DFT results

formula; space group; system; functional; result
orthorhombic In4Ga2PNAs4; #21; -; PBE; "lattice parameter a 5.805 Å; unit cell dimension b 17.43 Å; c-axis length 5.811 Å"
NiCuAl2; P4/mmm; -; PBEsol; "lattice parameter a 2.885 Å; c-axis length 5.887 Å"
trigonal Ta2VC3; #164; -; PBE; "lattice parameter a 3.115 Å; c-axis length 7.530 Å"
zincblende TiC; -; substitutional N impurity at the C site, 25% N doping; PBEsol; "lattice parameter a 4.644 Å; ⟨d⟩ from the doped site to its 4 NNs 1.986 Å; ΔV_atom/V_atom -2.564 %"
GeSb2Se2Te2; -; substitutional P impurity at the Te site (3-fold site) in a sheet, 1-in-8 replacement; PBE; "lattice parameter a 4.103 Å; vertical height h between the lowest and highest atoms 10.87 Å; ⟨d⟩ from the doped site to its 3 NNs 2.467 Å; change in the in-plane area per atom -1.894 %"
Ca3Cu8; Im-3m; -; r²SCAN; lattice parameter a 9.036 Å
tetragonal Sn2TiO4; #135; substitutional Ga impurity at the Ti site, 1-in-4 replacement; PBEsol; "lattice parameter a 8.375 Å; c-axis length 5.954 Å; ⟨d⟩ from the doped site to its 6 NNs 2.008 Å; ΔV_atom/V_atom -1.689 %"
rhombohedral BiScO3; #161; substitutional Mn impurity at the Sc site, 1-in-6 replacement; PBE; "lattice parameter a 5.728 Å; c-axis length 14.54 Å; ⟨d⟩ from the doped site to its 6 NNs 2.082 Å; ΔV_atom/V_atom -1.333 %"